Calculated properties

crystal; symmetry; functional; remark; result
VFeRuGe; F-43m, No. 216; DFT-r2SCAN; -; "C11 273 GPa; C12 181 GPa; C44 107 GPa"
Na2Mg(SeO4)2·2H2O; P-1; DFT-r2SCAN; -; "C44 24.8 GPa; C55 26.3 GPa; C66 21.5 GPa; C14 3.0 GPa; C15 -1.0 GPa; C16 -15.8 GPa"
Ta3AlB4; Pmmm; DFT-r2SCAN; -; "C11 509 GPa; C12 167 GPa; C13 158 GPa; C22 427 GPa; C23 189 GPa; C33 365 GPa"
MnSeO4; Pnma; r2SCAN+U; -; "C11 144 GPa; C12 49.0 GPa; C13 55.6 GPa; C22 84.9 GPa; C23 33.4 GPa; C33 82.6 GPa"
CuP₄O₁₁; P-1, No. 2; DFT-r2SCAN; -; "C45 1.0 GPa; C46 -0.4 GPa; C56 -3.8 GPa"
YGaF₆; C2/m, No. 12; r2SCAN+rVV10; elastically unstable; C46 16.8 GPa
Bi3ScO6; R-3; DFT-r2SCAN; -; "C11 120 GPa; C12 45.4 GPa; C13 54.0 GPa; C33 118 GPa; C44 37.0 GPa; C14 -2.6 GPa"
Rb2WO4; C2/m; DFT-r2SCAN; -; C46 1.1 GPa
Gd₇CoI₁₂; P1, No. 1; r2SCAN+rVV10; -; "C11 43.0 GPa; C12 17.7 GPa; C13 10.8 GPa; C22 39.2 GPa; C23 13.6 GPa; C33 46.9 GPa"
La₄Ag₂ZnAl; R-3m, No. 166; DFT-r2SCAN; -; "C11 79.6 GPa; C12 41.4 GPa; C13 32.5 GPa; C33 87.7 GPa; C44 15.8 GPa; C14 -9.7 GPa"
V₂IrN; R3m, No. 160; DFT-r2SCAN; -; "C11 527 GPa; C12 146 GPa; C13 212 GPa; C33 555 GPa; C44 125 GPa; C14 -18.3 GPa"
AgCuZnSnTe₄; I-4, No. 82; r2SCAN+rVV10; -; C16 0.5 GPa
Cs3GeS3; C2/m; r2SCAN+rVV10; -; "C11 40.6 GPa; C12 11.8 GPa; C13 15.3 GPa; C22 35.0 GPa; C23 14.9 GPa; C33 39.5 GPa"
BSe; Fmm2, No. 42; r2SCAN+rVV10; elastically unstable; "C11 262 GPa; C12 9.1 GPa; C13 39.2 GPa; C22 33.7 GPa; C23 2.1 GPa; C33 263 GPa"
KNO2; Cm; DFT-r2SCAN; -; "C11 20.9 GPa; C12 6.0 GPa; C13 15.3 GPa; C22 39.5 GPa; C23 22.7 GPa; C33 27.4 GPa"
YPdAgSi₂; I-4m2, No. 119; DFT-r2SCAN; -; "C11 193 GPa; C12 75.9 GPa; C13 97.8 GPa; C33 208 GPa; C44 68.3 GPa; C66 58.6 GPa"
Sc₅MgZr₄; P4/mmm, No. 123; DFT-r2SCAN; -; "C11 116 GPa; C12 26.6 GPa; C13 50.7 GPa; C33 88.9 GPa; C44 46.8 GPa; C66 20.3 GPa"
CaCuAsO₄; Imma, No. 74; DFT-r2SCAN; -; "C11 133 GPa; C12 57.2 GPa; C13 63.5 GPa; C22 95.7 GPa; C23 65.7 GPa; C33 260 GPa"
La2AuGe3; C2/m; DFT-r2SCAN; -; C46 15.9 GPa
LaGdO₂; R-3m, No. 166; DFT-r2SCAN; -; "C11 248 GPa; C12 72.3 GPa; C13 79.6 GPa; C33 170 GPa; C44 90.2 GPa; C14 12.4 GPa"
MgNi₂O₄; I4₁/a, No. 88; r2SCAN+U; -; "C11 273 GPa; C12 94.8 GPa; C13 157 GPa; C33 234 GPa; C44 101 GPa; C66 38.5 GPa"
Ca(NH2)2; P21/c; DFT-r2SCAN; -; "C11 55.1 GPa; C12 24.9 GPa; C13 26.1 GPa; C22 55.2 GPa; C23 37.1 GPa; C33 47.7 GPa"
pseudo-orthorhombic CaAl₂Si₂O₈; -; DFT-r2SCAN; -; "C11 104 GPa; C12 56.3 GPa; C13 43.8 GPa; C22 140 GPa; C23 51.9 GPa; C33 157 GPa"
In₂Rh₂O₇; Fd-3m, No. 227; DFT-r2SCAN; -; "C11 358 GPa; C12 144 GPa; C44 62.9 GPa"
MgTiCuZn; F-43m; DFT-r2SCAN; -; "C11 142 GPa; C12 83.2 GPa; C44 88.4 GPa"
Zr₂GaC; R-3m, No. 166; DFT-r2SCAN; -; "C11 285 GPa; C12 68.3 GPa; C13 73.4 GPa; C33 214 GPa; C44 82.1 GPa; C14 37.5 GPa"
Ti₂CoZn₂; I4/mmm, No. 139; DFT-r2SCAN; -; "C11 180 GPa; C12 67.0 GPa; C13 103 GPa; C33 171 GPa; C44 90.9 GPa; C66 71.1 GPa"
Y₄GaSeS₂; P2/m, No. 10; DFT-r2SCAN; -; "C44 67.3 GPa; C55 64.6 GPa; C66 51.9 GPa; C15 -16.6 GPa; C25 25.5 GPa; C35 3.9 GPa"
BaNb(BO₃)₂; R-3, No. 148; DFT-r2SCAN; -; C15 -12.1 GPa
P2TeO7; P-1; DFT-r2SCAN; -; "C44 29.8 GPa; C55 22.3 GPa; C66 44.0 GPa; C14 -7.8 GPa; C15 3.8 GPa; C16 -16.1 GPa"
CuC₁₀N₃H₉Cl₂; C2, No. 5; r2SCAN+rVV10; -; "C11 20.0 GPa; C12 5.5 GPa; C13 12.8 GPa; C22 43.8 GPa; C23 10.6 GPa; C33 21.7 GPa"
Ga₃AsTe₃; Pmn2₁, No. 31; r2SCAN+rVV10; -; "C44 32.7 GPa; C55 34.4 GPa; C66 13.7 GPa"